Q: What does HSE06 give for Ge_Y in cubic yttria (Ia3̄, No. 206) (remark: some electrons of Ge_Y(-2) may be the host's own)?
A: The net spin moment (charge -2) is 1 μB.

Q: What does r2SCAN give for the (102) face of tetragonal MgZn₃S₄ (I4̄2m, No. 121) (terminated by MgZn₃S₄ over MgZn₃S₄, from the bulk band edges)?
A: The electron affinity is 3.5 eV.

Q: What does r²SCAN with HSE06 band edges give for N_S in orthorhombic SrSc₂S₄ (Pnma, No. 62) (4c position, (x, y, z) = (0.09, 0.25, 0.57)) (remark: further charges may be stable)?
A: The transition level above valence band (+2/-1) is 0.37 eV and the transition level below conduction band (+2/-1) is 1.96 eV.

Q: What does r2SCAN give for the (112̄0) face of rhombohedral In₃GaO₆ (R3̄, No. 148) (terminated by In over O)?
A: The outer atoms move out from slab middle (In) is -0.63 Å.

Q: What does r²SCAN+rVV10 give for orthorhombic BaYAgSe₃ (Cmcm, No. 63)?
A: The energy of formation is -1.8 eV/atom.

Q: What does r²SCAN+rVV10 give for monoclinic AgMg₃Cl₈ (C2/m, No. 12)?
A: The volume is 22 Å³/atom.

Q: What does r²SCAN+rVV10 with HSE06 band edges give for N on S's site in AsS (Pbcn) (site 8d at 0.11 0.39 0.54, in the growth that favours it most)?
A: The formation energy with Fermi level in mid gap is 2.34 eV.

Task: estimate the HSE06 result for the (112) face of tetragonal AgCuHgSiS₄ (I4̄, No. 82) (terminated by half a layer of S over 2 S, from the bulk band edges).
Answer: ionization energy 6.2 eV

Task: estimate the r2SCAN result for the (101̄1) face of rhombohedral Zr₂VFe₃ (R3̄m, No. 166) (terminated by Zr over Fe and, on the other side, terminated by VFe₂ over Zr).
Answer: mean surface energy 2.37 J/m² and mean tensile surface stress averaged over directions 1.3 N/m

Q: What does r²SCAN with HSE06 band edges give for P on Si's site in SrGa2Si2O8 (C2/c) (site 8f at 0.08 0.14 0.51, in the growth that favours it most)?
A: The formation energy with Fermi level at valence band top (charge +1) is -3.19 eV.

Q: What does HSE06 give for the F_O-Sc_Hf associate in m-hafnia (remark: at or just beyond a band edge in HSE06)?
A: The transition level above valence band (-1/-2) is 5.83 eV and the transition level below conduction band (-1/-2) is -0.14 eV.

Q: What does r²SCAN with HSE06 band edges give for Ga_Cu in monoclinic Cu₃GaAl₂Se₆ (C2, No. 5) (Wyck. 2a, frac. coords. 0 0 0)?
A: The unpaired electrons (charge +2) is 0.00, the unpaired electrons (charge +1) is 1 and the unpaired electrons (charge 0) is 0.00.

Task: estimate the HSE06 result for the In_Ga-Mn_Ga associate in wurtzite gallium nitride (P6₃mc, No. 186).
Answer: binding energy (positive if they attract) (Fermi level at the valence band's top) 0.11 eV, binding energy (positive if they attract) (Fermi level at mid-gap) 0.13 eV, binding energy (positive if they attract) (Fermi level at the conduction band's bottom) -0.02 eV and binding energy (positive if they attract) (between neutral defects) 0.13 eV

Q: What does r²SCAN with HSE06 band edges give for Cuᵢ in rhombohedral indium fluoride (R3̄c, No. 167) (remark: further charges may be stable)?
A: The unpaired electrons (charge +3) is 2, the unpaired electrons (charge +2) is 1 and the unpaired electrons (charge +1) is 0.00.

Task: estimate the CCSD(T) embedded in RPA+ result for interstitial Cl (Clᵢ) diffusion in gallium(III) oxide (β-phase, 1+ charge state) (remark: this method missed its lab check).
Answer: migration barrier (along [0 1 0]) 0.32 eV

Q: What does r2SCAN give for the (101̄0) face of hexagonal BaGaGe (P6₃/mmc, No. 194) (terminated by 0.5 Ba (out of 2 Ba) over Ga (out of GaGe), Ge (out of GaGe), 1.5 Ba (out of 2 Ba) and GaGe)?
A: The surface energy is 0.8 J/m2.